First-principles data

DFT (PBEsol) run on ordered Hf0.75Ti0.25C in P-1, substitutional Nb impurity at the Hf site (site 2 of 2), 1 in 12 finished: density of states within about 0.4 eV of the Fermi level = 0.168 states/eV per atom